{"formula": "orthorhombic Cu2GeSe3", "sg": "Imm2", "case": "(100) surface, 4.0 Å film", "xc": "DFT-PBEsol", "calculated min. direct gap [eV]": 0.523, "observed": "bulk Cu2GeSe3 (Imm2): band gap 0.8 eV"}